Compound & Space group & System & Method & Near-Fermi-level density of states (DOS, window half-width ≈ 0.4 eV) [states/eV per atom] \\
\hline
CSc$_2$ & P-3m1 & $\mathrm{Ir_{Sc}}$, substitution level 1/18 & vdW-DF2 & 0.770 \\
YAuBi2 & P4/mmm & neutral Au vacancy, 32-atom cell & vdW-DF2 & 0.492 \\
La$_9$ScSn$_2$ & P4/mmm & neutral $\mathrm{H_{i}}$, cell size N$_{atoms}$ = 24 & DFT-LDA & 1.219 \\
AlSiTa$_4$ & P4/mcc & neutral $\mathrm{V_{Ta}}$, cell size N$_{atoms}$ = 24 & HSE03 & 0.463 \\
Ge$_2$Hf$_2$Ta & P4/mbm & - & LAK & 0.371 \\
Cr$_8$N & P4$_2$/mnm & - & DFT-LDA & 1.024 \\
Co$_7$Ta$_6$ mu phase & - & $\mathrm{Zn_{Co}}$ (6-fold site), substitution level 1/28 & GGA-PBEsol & 1.141 \\
B$_3$C$_2$Hf$_{15}$N$_{10}$ & C2/m & two dopants in close proximity & SG4 & 0.223 \\